DFT results

According to DFT-r2SCAN, hexagonal Y2NiAl3 (No. 194) has an interband part of Im ε(ω) at a photon energy of 0.5 eV of 68, an interband part of Im ε(ω) at a photon energy of 0.75 eV of 44, an interband part of Im ε(ω) at a photon energy of 1 eV of 19, an interband part of Im ε(ω) at a photon energy of 1.25 eV of 19, an interband part of Im ε(ω) at a photon energy of 1.5 eV of 17 and an interband part of Im ε(ω) at a photon energy of 2 eV of 21.

At the DFT-r2SCAN level, tetragonal LaMnAs2 (No. 139) shows a main component Vzz of the EFG tensor at La of -2.22 ×10²¹ V/m², a ηQ(La) of 0.00, an abs(CQ) for La of 11.1 MHz, a frequency of the uppermost La NQR line of 2.37 MHz, a main component Vzz of the EFG tensor at Mn of 0.73 ×10²¹ V/m² and a ηQ(Mn) of 0.00.

According to r²SCAN+U, monoclinic Sr2TiMoO6 (No. 14) has a main component Vzz of the EFG tensor at Sr of -1.81 ×10²¹ V/m², a ηQ(Sr) of 0.23, an abs(CQ) for Sr of 13.4 MHz, a frequency of the uppermost Sr NQR line of 2.22 MHz, a main component Vzz of the EFG tensor at Ti of -3.15 ×10²¹ V/m² and a ηQ(Ti) of 0.34.

At the DFT-r2SCAN level, orthorhombic ScCu3 (No. 59) shows a reflectivity at 450 nm of 48 %, a reflectivity at 550 nm of 49 %, a reflectivity at 633 nm of 54 % and a reflectivity at 650 nm of 55 %.

According to r²SCAN+U, monoclinic CsUBr5 (No. 15) has an unsigned on-site spin magnetic moment (U, w/ SOC) of 1.82 Bohr magnetons.

At the DFT-r2SCAN level, tetragonal Ca2IrAgN (No. 123) shows an Ir 5d orbital occupancy per atom of 7.8, an occupied Ir 5d band center relative to the Fermi level of -3.02 eV, an Ag 4d orbital occupancy per atom of 9.9, an occupied Ag 4d band center relative to the Fermi level of -4.94 eV, a N 2p orbital occupancy per atom of 4.4 and an occupied N 2p band center relative to the Fermi level of -5.30 eV.

At the DFT-r2SCAN level, monoclinic Y2Co2AlSn3 (No. 8) shows a Bader partial charge averaged over Y sites of 1.59 e, a Bader partial charge averaged over Co sites of -1.28 e, a Bader partial charge averaged over Al sites of 0.97 e and a Bader partial charge averaged over Sn sites of -0.53 e.

At the DFT-r2SCAN level, tetragonal MoCrPt6 (No. 123) shows a mean Bader atomic volume of molybdenum of 12.1 Å3, a mean Bader atomic volume of chromium of 9.9 Å3 and a mean Bader atomic volume of platinum of 16.5 Å3.

At the DFT-r2SCAN level, VFeAl (I4mm) shows a DOS(EF) of 0.72 per eV per atom.

At the r²SCAN+U level, monoclinic Mo(S2O5)(SO4) (No. 9) shows a formation enthalpy of -1.39 eV/atom.

According to DFT-r2SCAN, orthorhombic Zr2ZnGa2 (No. 43) has a color coordinate L* of 74, an a* value of 1, a CIELAB b* of 2 and a C* of 3.

At the r²SCAN+rVV10 level, tetragonal Pd5SnTe2 (No. 139) shows a volume per atom of 19.8 Å^3/atom.